Relaxed structures from a DFT study of one Ar atom in amorphous CaMgSi2O6

They can include metastable forms, forms that only their symmetry keeps from distorting, and reference structures, such as a clean host or a free molecule. Many lattices were held, and may come from another functional. Learned potentials proposed many of the starting structures, and made any amorphous part.

A cell of the film with one added Ar (1 Ar, 11 Ca, 11 Mg, 66 O and 22 Si atoms), relaxed in r2SCAN+rVV10:
111
Lattice="11.9665 0.1064 -0.1152 0.1009 10.9132 -0.0262 -0.1137 -0.0254 11.558" pbc="T T T"
O 10.807 7.549 0.049
Ca 3.444 1.032 0.128
Ca 7.077 3.708 0.122
O 8.931 1.511 0.333
Si 10.321 8.965 0.646
O 2.086 6.454 0.752
O 5.443 2.099 1.094
O 8.805 5.081 1.121
Si 5.091 8.867 1.163
Si 1.137 9.768 1.174
O 3.136 3.263 1.264
O 11.523 9.704 1.451
O 4.391 10.297 1.453
O 1.601 0.315 1.577
O 5.579 4.676 1.685
O 4.268 7.6 1.681
O 9.113 8.741 1.711
Si 4.676 3.355 1.809
Mg 5.939 0.454 1.918
O 6.519 9.129 1.933
Si 9.023 1.462 1.989
Si 2.701 7.207 2.036
O 1.954 8.708 2.157
O 7.916 0.232 2.338
O 8.289 2.881 2.39
Ca 1.296 2.319 2.527
Si 8.977 4.413 2.563
Si 7.975 9.479 2.555
O 10.396 1.212 2.699
O 10.556 4.227 2.974
O 2.543 6.451 3.407
O 4.765 3.211 3.477
Ar 11.198 7.458 3.558
Mg 6.11 4.902 3.656
Ca 3.062 10.168 3.661
O 5.391 0.646 3.809
O 8.206 5.077 3.83
O 7.893 9.209 4.113
O 2.902 1.555 4.19
Si 4.476 1.861 4.354
O 5.896 6.648 4.361
O 0.355 2.72 4.465
Si 11.031 3.761 4.476
O 4.681 8.96 4.628
Mg 6.27 10.1 4.843
Ca 10.7 0.814 4.928
Ca 8 7.106 5.126
Mg 2.045 7.168 5.067
O 9.873 2.984 5.299
O 11.443 5.115 5.296
Si 5.009 7.542 5.328
O 1.99 9.041 5.334
O 6.365 4.171 5.504
O 0.874 0.501 5.756
Mg 8.298 3.96 5.818
O 4.782 2.132 5.922
Mg 1.794 2.175 5.851
O 11.458 9.538 5.876
O 3.762 6.76 6.047
O 1.912 4.174 6.301
Si 1.041 9.918 6.29
O 9.366 8.076 6.454
Si 5.928 3.086 6.599
Si 0.614 5.097 6.564
O 6.101 7.98 6.554
O 9.379 10.85 6.559
O 1.057 6.632 6.709
O 6.337 10.572 6.707
Mg 3.549 5.001 6.891
Si 10.124 9.44 6.853
O 7.312 2.426 7.091
O 8.7 5.127 7.382
Si 5.753 9.289 7.508
Mg 7.756 0.572 7.575
O 5.009 3.856 7.733
O 2.358 1.833 7.76
O 11.758 4.766 7.821
O 4.183 9.325 7.839
O 1.496 9.809 7.868
Ca 10.401 6.925 8.036
Ca 2.603 7.708 8.092
O 10.667 9.168 8.353
Mg 3.094 0.033 8.543
O 11.731 1.895 8.655
Ca 9.739 2.952 8.747
O 6.423 5.846 8.699
Si 7.998 5.422 8.847
O 3.735 5.747 8.775
O 6.599 9.346 8.92
Si 1.342 2.051 9.001
Si 5.132 4.934 9.018
O 8.648 0.905 9.328
Ca 11.937 10.575 9.441
Si 0.309 4.75 9.511
O 8.847 6.582 9.578
O 1.495 3.601 9.697
O 0.964 6.219 9.689
O 8.101 4.098 9.787
O 4.592 0.106 9.975
O 1.855 0.915 10.046
Si 5.865 9.964 10.239
O 10.98 4.606 10.287
O 5.083 4.204 10.429
Si 8.504 0.293 10.79
Ca 3.017 4.904 11.051
O 5.324 8.701 11.139
O 9.702 10.015 11.059
O 7.078 10.69 11.118
Mg 9.664 5.817 11.181
Mg 0.627 7.301 11.246
O 1.119 9.213 11.198

A cell of the film with one added Ar (1 Ar, 11 Ca, 11 Mg, 66 O and 22 Si atoms), relaxed in r2SCAN+rVV10:
111
Lattice="11.9665 0.1064 -0.1152 0.1009 10.9132 -0.0262 -0.1137 -0.0254 11.558" pbc="T T T"
Ca 3.437 1 0.125
Ca 7.088 3.665 0.102
O 10.805 7.575 0.053
Ar 11.64 2.508 0.272
O 8.817 1.517 0.388
O 2.057 6.44 0.731
Si 10.338 8.977 0.705
O 5.44 2.069 1.088
O 8.803 5.035 1.106
Si 5.106 8.796 1.14
Si 1.161 9.759 1.216
O 3.16 3.264 1.264
O 4.415 10.234 1.428
O 11.554 9.685 1.514
O 4.267 7.533 1.644
O 1.658 0.286 1.654
O 5.618 4.645 1.692
Si 4.701 3.336 1.808
O 9.155 8.719 1.789
Mg 5.914 0.414 1.895
O 6.539 9.008 1.908
Si 8.931 1.433 2.045
Si 2.696 7.169 2.019
O 1.982 8.678 2.166
O 7.839 0.183 2.351
O 8.235 2.87 2.448
Ca 1.435 2.329 2.6
Si 8.96 4.393 2.564
Si 7.956 9.429 2.574
O 10.28 1.135 2.77
O 10.537 4.194 2.953
O 2.538 6.418 3.394
O 4.771 3.186 3.481
Ca 3.1 10.167 3.635
Mg 6.129 4.888 3.658
O 5.359 0.609 3.788
O 8.218 5.087 3.834
O 7.863 9.184 4.135
O 2.915 1.547 4.25
Si 4.494 1.842 4.371
O 5.921 6.628 4.373
O 0.357 2.73 4.456
Si 11.05 3.795 4.457
O 4.692 8.937 4.611
Mg 6.263 10.095 4.847
Ca 10.684 0.84 4.964
Mg 2.094 7.222 5.037
O 11.491 5.197 5.183
Ca 8.015 7.109 5.155
Si 5.034 7.531 5.327
O 2.004 9.097 5.314
O 9.918 3.05 5.35
O 6.384 4.15 5.506
O 0.834 0.533 5.81
Mg 8.314 4.003 5.802
O 4.849 2.087 5.928
Mg 1.773 2.195 5.866
O 11.466 9.522 5.882
O 3.782 6.761 6.041
O 1.921 4.2 6.248
Si 1.04 9.936 6.293
Si 0.638 5.158 6.48
O 9.368 8.083 6.49
Si 5.964 3.069 6.611
O 6.115 7.986 6.553
O 9.396 10.855 6.598
O 1.103 6.678 6.654
O 6.346 10.578 6.704
Mg 3.558 4.998 6.87
Si 10.142 9.44 6.873
O 7.352 2.429 7.121
O 8.689 5.157 7.39
Si 5.756 9.295 7.501
Mg 7.759 0.553 7.61
O 5.011 3.83 7.723
O 11.777 4.826 7.73
O 2.365 1.87 7.76
O 4.186 9.333 7.826
O 1.504 9.818 7.871
Ca 10.366 6.938 8.106
Ca 2.604 7.704 8.092
O 10.683 9.178 8.379
Mg 3.087 0.047 8.532
O 11.719 1.93 8.629
Ca 9.698 2.97 8.636
O 6.39 5.831 8.687
O 3.716 5.713 8.765
Si 7.967 5.436 8.854
O 6.604 9.356 8.911
Si 1.329 2.092 8.985
Si 5.113 4.904 9.013
O 8.644 0.907 9.371
Si 0.312 4.833 9.421
Ca 11.944 10.604 9.445
O 0.984 6.294 9.621
O 8.76 6.622 9.603
O 1.458 3.655 9.663
O 8.098 4.097 9.77
O 4.573 0.078 9.98
O 1.845 0.966 10.043
O 10.937 4.775 10.145
Si 5.851 9.936 10.235
O 5.073 4.176 10.425
Si 8.476 0.293 10.831
Ca 3.006 4.885 11.045
O 5.319 8.651 11.108
O 9.7 10.05 11.145
O 7.054 10.656 11.129
Mg 9.627 5.863 11.182
Mg 0.622 7.325 11.219
O 1.12 9.246 11.224

A cell of the film with one added Ar (1 Ar, 11 Ca, 11 Mg, 66 O and 22 Si atoms), relaxed in r2SCAN+rVV10:
111
Lattice="11.9665 0.1064 -0.1152 0.1009 10.9132 -0.0262 -0.1137 -0.0254 11.558" pbc="T T T"
Ca 3.314 0.996 0.104
O 10.782 7.463 0.081
O 9.13 1.527 0.292
Ca 6.94 3.886 0.262
Si 10.316 8.868 0.708
O 2.075 6.381 0.825
Si 5.154 8.929 1.025
O 5.369 2.208 1.119
O 8.76 5.208 1.218
Si 1.135 9.64 1.231
O 2.877 3.045 1.257
O 4.41 10.32 1.349
O 4.937 4.814 1.525
O 4.351 7.623 1.485
O 11.538 9.546 1.545
O 1.583 0.186 1.638
Mg 5.946 0.533 1.815
Si 4.391 3.321 1.783
O 9.129 8.669 1.807
O 6.551 9.188 1.841
Si 9.126 1.518 1.936
Si 2.841 7.182 1.975
O 7.984 0.276 2.189
O 2.016 8.602 2.217
O 8.376 2.937 2.315
Ca 0.92 2.147 2.503
Si 7.988 9.55 2.501
Si 9.052 4.472 2.61
O 10.479 1.259 2.707
O 10.656 4.18 2.916
Mg 4.895 5.42 3.42
O 3.026 6.414 3.381
O 4.565 3.316 3.461
Ca 3.112 10.232 3.604
O 5.256 0.703 3.675
O 8.504 5.145 3.963
O 7.842 9.357 4.064
O 2.847 1.55 4.249
Si 4.405 1.922 4.345
O 5.953 6.708 4.319
O 0.34 2.735 4.524
Si 11.075 3.861 4.489
O 4.701 8.98 4.646
Ar 7.792 1.485 4.723
Mg 6.209 10.219 4.766
Ca 8.092 7.213 4.852
Mg 2.245 7.224 5.012
Ca 10.683 0.911 5.059
O 11.586 5.269 5.163
O 1.995 9.086 5.224
O 9.945 3.166 5.411
Si 5.121 7.592 5.365
O 6.396 4.218 5.664
O 0.823 0.503 5.795
Mg 8.323 4.209 5.777
O 11.459 9.487 5.833
O 4.853 2.14 5.877
Mg 1.769 2.179 5.853
O 3.892 6.743 6.027
O 1.979 4.19 6.23
Si 1.036 9.891 6.241
O 9.375 7.997 6.397
Si 0.72 5.175 6.479
O 1.256 6.673 6.639
O 6.18 8.021 6.584
O 6.299 10.628 6.619
O 9.384 10.77 6.625
Si 5.951 3.082 6.69
Si 10.142 9.352 6.829
Mg 3.581 5.014 6.902
O 7.211 2.367 7.388
Si 5.779 9.361 7.469
O 8.744 5.02 7.559
Mg 7.734 0.48 7.668
O 11.847 4.862 7.725
O 2.319 1.825 7.753
O 4.904 3.786 7.773
O 1.513 9.764 7.816
O 4.227 9.325 7.875
Ca 10.297 6.837 8.061
Ca 2.624 7.7 8.172
O 10.701 9.048 8.323
Mg 3.078 0.048 8.499
O 11.662 1.895 8.6
Ca 9.622 2.953 8.728
O 6.384 5.753 8.713
O 3.718 5.733 8.802
O 6.689 9.599 8.843
Si 1.271 2.026 8.97
Si 5.08 4.862 9.031
Si 7.957 5.41 8.954
O 8.792 0.825 9.335
Si 0.327 4.767 9.436
Ca 11.892 10.527 9.397
O 8.732 6.653 9.625
O 1.444 3.565 9.678
O 1.049 6.191 9.713
O 4.576 0.212 9.946
O 1.76 0.861 10.008
O 8.12 4.175 10.011
O 10.943 4.694 10.148
Si 5.902 10.129 10.177
O 5.039 4.141 10.441
Si 8.584 0.296 10.812
O 5.417 8.798 11.011
Ca 2.988 4.849 11.068
O 7.091 10.851 11.101
Mg 9.58 5.764 11.163
O 1.105 9.118 11.246
O 9.68 9.941 11.151
Mg 0.597 7.203 11.281

A cell of the film with one added Ar (1 Ar, 11 Ca, 11 Mg, 66 O and 22 Si atoms), relaxed in r2SCAN+rVV10:
111
Lattice="11.9665 0.1064 -0.1152 0.1009 10.9132 -0.0262 -0.1137 -0.0254 11.558" pbc="T T T"
Ca 3.318 0.864 0.118
O 10.809 7.465 0.143
O 8.975 1.452 0.276
Ca 6.969 3.83 0.309
O 2.049 6.501 0.697
Si 10.261 8.866 0.709
O 2.68 2.949 0.944
O 5.254 2.248 1.11
Si 5.11 8.958 1.238
Si 1.036 9.735 1.184
O 8.881 5.107 1.286
O 4.476 4.773 1.494
O 11.451 9.645 1.494
O 1.522 0.261 1.59
Si 4.079 3.227 1.725
O 4.251 7.651 1.716
O 4.475 10.38 1.657
O 9.126 8.649 1.845
Si 9.115 1.397 1.924
O 6.579 8.97 1.898
Mg 5.951 0.697 2.012
Ca 0.619 2.266 2.047
Si 2.621 7.283 1.951
O 1.884 8.712 2.193
O 7.961 0.202 2.289
O 8.532 2.844 2.401
O 10.534 1.126 2.551
Si 9.282 4.365 2.649
Si 7.958 9.445 2.6
O 10.905 3.995 2.785
Mg 4.66 5.994 2.95
O 3.912 2.879 3.308
O 2.721 6.463 3.327
Ar 6.439 4.159 3.353
Ca 2.917 10.256 3.806
O 5.716 0.969 3.923
O 8.932 5.046 4.059
O 0.723 2.639 4.243
O 7.816 9.255 4.16
O 5.766 6.771 4.254
Si 11.369 3.628 4.357
Si 4.555 1.95 4.502
O 4.646 9.088 4.667
Ca 10.605 0.625 4.857
Mg 6.261 10.233 4.9
Mg 2.039 7.068 5.041
O 3.353 1.106 5.093
Ca 7.874 6.871 5.13
O 10.239 2.853 5.223
O 11.717 5.011 5.162
Si 4.98 7.656 5.343
O 1.904 8.929 5.294
O 5.114 3.006 5.604
O 0.758 0.391 5.692
O 11.375 9.383 5.82
Mg 1.82 2.034 5.871
Mg 8.814 4.04 5.902
O 6.983 4.824 5.997
O 3.776 6.741 5.992
Si 0.944 9.805 6.25
O 2.067 4.102 6.336
O 9.314 7.879 6.435
O 9.289 10.688 6.479
Si 6.324 3.511 6.601
Si 0.754 5.004 6.557
O 6.077 8.018 6.553
O 1.09 6.565 6.698
Mg 3.764 4.877 6.83
Si 10.029 9.278 6.797
O 6.279 10.63 6.792
O 7.533 2.482 6.917
Mg 7.779 0.621 7.502
Si 5.717 9.304 7.539
O 9.05 4.893 7.737
O 2.266 1.745 7.782
O 5.286 3.886 7.839
O 11.855 4.674 7.782
O 4.138 9.293 7.828
O 1.422 9.719 7.819
Ca 10.496 6.825 8.019
Ca 2.62 7.63 8.045
O 10.602 9.083 8.3
Mg 3.132 10.9 8.455
O 11.661 1.854 8.743
O 3.871 5.773 8.7
O 6.621 5.913 8.757
Si 1.285 1.976 9.04
Ca 9.706 2.922 8.99
Si 5.289 5.042 9.043
Si 8.161 5.428 9.021
O 6.518 9.286 8.973
O 8.621 0.809 9.308
Ca 11.868 10.493 9.374
Si 0.354 4.675 9.485
O 0.986 6.163 9.649
O 1.523 3.526 9.694
O 9 6.631 9.673
O 4.535 0.14 9.924
O 1.766 0.786 10.039
O 8.164 4.199 10.109
Si 5.788 10.001 10.239
O 11.054 4.548 10.317
O 5.199 4.397 10.49
Si 8.46 0.21 10.776
Ca 3.05 4.878 11.029
O 9.591 9.887 11.109
O 7.005 10.72 11.119
Mg 0.562 7.265 11.171
O 5.165 8.812 11.191
O 1.039 9.176 11.215
Mg 9.7 5.723 11.257

A cell of the film (11 Ca, 11 Mg, 66 O and 22 Si atoms), relaxed in r2SCAN+rVV10:
110
Lattice="11.9665 0.1064 -0.1152 0.1009 10.9132 -0.0262 -0.1137 -0.0254 11.558" pbc="T T T"
O 10.785 7.467 0.105
Ca 3.303 0.933 0.16
Ca 7.001 3.813 0.235
O 8.955 1.517 0.323
Si 10.272 8.866 0.712
O 2.089 6.429 0.762
O 5.365 2.191 1.125
O 2.852 2.993 1.245
O 8.8 5.1 1.213
Si 5.103 8.945 1.196
Si 1.057 9.664 1.245
O 4.818 4.807 1.454
O 4.387 10.351 1.536
O 1.508 0.211 1.642
O 11.466 9.571 1.567
O 4.302 7.64 1.681
Si 4.36 3.293 1.778
O 9.079 8.635 1.791
Mg 5.988 0.542 1.902
O 6.531 9.196 1.937
Si 9.083 1.475 1.973
Si 2.743 7.204 1.995
Ca 0.684 2.224 2.237
O 1.92 8.617 2.232
O 8.02 0.222 2.341
O 8.376 2.883 2.442
O 10.519 1.245 2.59
Si 9.105 4.412 2.631
Si 7.985 9.475 2.603
O 10.734 4.093 2.85
Mg 4.752 5.515 3.291
O 4.583 3.346 3.444
O 2.847 6.364 3.368
Ca 2.958 10.241 3.727
O 5.623 0.85 3.796
O 8.649 5.114 3.995
O 7.85 9.22 4.154
O 5.786 6.761 4.26
O 3.098 1.451 4.399
Si 4.606 1.965 4.384
O 0.488 2.676 4.379
Si 11.171 3.732 4.415
O 4.664 9.094 4.685
Ca 10.704 0.772 4.914
Mg 6.288 10.222 4.859
Mg 2.081 7.079 5.027
Ca 7.894 6.983 5.095
O 11.603 5.108 5.192
O 10.034 2.963 5.274
Si 4.998 7.651 5.339
O 1.948 8.935 5.293
O 0.892 0.412 5.668
O 6.591 4.493 5.708
Mg 1.845 2.109 5.797
Mg 8.5 4.055 5.788
O 11.42 9.481 5.815
O 5.029 2.356 5.882
O 3.79 6.761 6.015
Si 1.009 9.836 6.242
O 2.015 4.151 6.281
O 9.336 7.985 6.398
Si 0.702 5.056 6.538
O 9.343 10.787 6.493
Si 6.141 3.281 6.633
O 6.097 8.008 6.559
O 1.113 6.597 6.693
O 6.331 10.615 6.744
Si 10.073 9.365 6.784
Mg 3.649 4.976 6.907
O 7.473 2.494 7.124
O 8.87 5.031 7.536
Si 5.751 9.319 7.521
Mg 7.79 0.599 7.557
O 2.312 1.775 7.735
O 5.111 3.878 7.792
O 11.828 4.723 7.779
O 4.174 9.328 7.833
O 1.459 9.753 7.823
Ca 10.437 6.875 7.989
Ca 2.615 7.685 8.073
O 10.629 9.129 8.29
Mg 3.067 0.016 8.52
O 11.686 1.872 8.648
O 6.522 5.883 8.711
Ca 9.687 2.958 8.767
O 3.81 5.788 8.769
Si 8.083 5.447 8.925
O 6.571 9.363 8.948
Si 1.303 2.004 8.981
Si 5.215 4.991 9.026
O 8.682 0.84 9.338
Ca 11.888 10.517 9.403
Si 0.346 4.707 9.483
O 8.923 6.638 9.606
O 1.517 3.547 9.68
O 0.993 6.181 9.676
O 4.545 0.131 9.982
O 1.788 0.842 10.02
O 8.163 4.191 9.972
Si 5.836 10.015 10.247
O 11.02 4.574 10.272
O 5.165 4.265 10.431
Si 8.504 0.269 10.813
Ca 3.091 4.869 11.081
O 7.044 10.753 11.134
Mg 9.646 5.727 11.189
Mg 0.585 7.221 11.245
O 5.293 8.768 11.169
O 9.653 9.957 11.151
O 1.042 9.144 11.261
